Calculated properties

monoclinic HfO<sub>2</sub> (P2<sub>1</sub>/c), W<sub>Hf</sub>-H<sub>i</sub> pair, charge 0, spin 1/2, about C1 symmetry, nucleus: O with 2 Hf at 2.04 to 2.14 Å, 1 W at 2.06 Å and 1 H at 2.07 Å, 2.06 Å from the atom with the most spin; DD-PBE0 on HSE06 geometries; isotropic ¹⁷O hyperfine constant A<sub>iso</sub> 2.35 MHz; ¹⁷O dipolar hyperfine coupling T (A∥ = a<sub>iso</sub> + 2T) -5.59 MHz; eQV_zz/h at the ¹⁷O nucleus -3.58 MHz; spin-up minus spin-down electron count in the atom's Voronoi cell 0.037 electrons
m-ZrO<sub>2</sub>, Si<sub>Zr</sub>-Ta<sub>Zr</sub> pair, charge 0, spin 1/2, about C1 symmetry, nucleus: O with 1 Si at 1.69 Å and 2 Zr at 2.13 to 2.18 Å, 1.69 Å from the atom with the most spin; PBEsol on HSE06 geometries (remark: this charge is never the stable one); isotropic ¹⁷O hyperfine constant A<sub>iso</sub> -32.2 MHz; ¹⁷O dipolar hyperfine coupling T (A∥ = a<sub>iso</sub> + 2T) -7.94 MHz; eQV_zz/h at the ¹⁷O nucleus 2.12 MHz; spin-up minus spin-down electron count in the atom's Voronoi cell 0.050 electrons
alpha-Al<sub>2</sub>O<sub>3</sub> (R-3c), point defect Hg<sub>Al</sub>, charge +1, spin 1, about C3 symmetry, nucleus: O with 3 Al at 1.87 to 2.03 Å and 1 Hg at 2.17 Å, 2.17 Å from the atom with the most spin, mean of 3 alike; PBEsol on HSE06 geometries; isotropic ¹⁷O hyperfine constant A<sub>iso</sub> -16.9 MHz; ¹⁷O dipolar hyperfine coupling T (A∥ = a<sub>iso</sub> + 2T) -19.5 MHz; eQV_zz/h at the ¹⁷O nucleus -4.15 MHz; spin-up minus spin-down electron count in the atom's Voronoi cell 0.232 electrons